Simulation summary

DD-r2SCANH predicts that C6H8P2 (P21/c) has a theoretical minimum direct band gap of 2.849 eV.
DFT-HSE06 gives NiPt7 (Fm-3m) (-2% [111] uniaxial strain) a theoretical band-gap energy of 0.00 eV.
AM05 gives SrMg2As2O8 (R-3) a theoretical band-gap energy of 3.70 eV.
DFT-HSE06 predicts that Ni2P2Sr (I4/mmm) has a formation energy per atom of -0.80 eV atom⁻¹.